With r²SCAN, we obtain for trigonal YAgSeS (space group No. 156) a lowest optical phonon at the zone centre (negative if imaginary) of 12.06 cm⁻¹, a mean electronic relative permittivity of 6.622, a long-wavelength refractive index (mean over directions) of 2.573 and a birefringence (extraordinary less ordinary index) of -0.012.
Calculations on rhombohedral ordered Cd0.2Zn0.8Se0.8Te0.2 (space group No. 160) (-1.6% (11-20) biaxial strain) with r²SCAN yield a lowest optical phonon at the zone centre (negative if imaginary) of 23.50 cm⁻¹.
With r²SCAN, we obtain for rhombohedral BaPdH2 (space group No. 166) a lowest optical phonon at the zone centre (negative if imaginary) of 65.75 cm⁻¹.
Calculations on hexagonal BaCuIn (space group No. 187) with HSE06 yield a lowest optical phonon at the zone centre (negative if imaginary) of 87.49 cm⁻¹.
Calculations on orthorhombic ordered Ba0.5Sr0.5Zn2 (space group No. 44) with PET-OMat-S (machine-learned potential) (remark: doubtful: it relaxed to a cell whose proportions differ from the given one's by over 8%) yield a lowest optical phonon at the zone centre (negative if imaginary) of 36.14 cm⁻¹.
With AM05, we obtain for anti-ReO3 copper nitride (-1.5% uniaxial strain parallel to [111]) a lowest optical phonon at the zone centre (negative if imaginary) of 87.47 cm⁻¹.
With r²SCAN, we obtain for Ba2Ag2SeTeH2 (space group P4mm) (on the lattice of Ba2Ag2SeTeF2) a lowest optical phonon at the zone centre (negative if imaginary) of 40.48 cm⁻¹.
Calculations on orthorhombic Na2CuBi (space group No. 63) with PBEsol yield a lowest optical phonon at the zone centre (negative if imaginary) of 56.23 cm⁻¹.
With MACE-MPA-0 (machine-learned potential), we obtain for LuAgOSe (space group P4/nmm) a lowest optical phonon at the zone centre (negative if imaginary) of -31.38 cm⁻¹.
Calculations on TiRhPdCu (space group Pmmm) with PET-OMat-S (machine-learned potential) yield a lowest optical phonon at the zone centre (negative if imaginary) of 130.2 cm⁻¹.
With PET-MAD-S 1.6 (machine-learned potential), we obtain for tetragonal PtPd2Al (space group No. 123) (keeping the PtPd2In lattice) a lowest optical phonon at the zone centre (negative if imaginary) of 84.63 cm⁻¹.
With SevenNet-l3i5 (machine-learned potential), we obtain for ZnBiS2Cl (space group C2/m) a lowest optical phonon at the zone centre (negative if imaginary) of -38.60 cm⁻¹.
Calculations on trigonal Pt2CdGa2 (space group No. 164) with PBEsol yield a lowest optical phonon at the zone centre (negative if imaginary) of 78.17 cm⁻¹.
Calculations on hexagonal Ta2VC (space group No. 194) (keeping the Ta2AlC lattice) with r²SCAN (remark: doubtful) yield a lowest optical phonon at the zone centre (negative if imaginary) of 41.12 cm⁻¹.
With PBEsol, we obtain for orthorhombic NbMo5 (space group No. 65) a lowest optical phonon at the zone centre (negative if imaginary) of 165.4 cm⁻¹.
Calculations on NaZr2BiTe2 (space group R-3m) (at 1.5 GPa) with PBEsol yield a lowest optical phonon at the zone centre (negative if imaginary) of 75.59 cm⁻¹.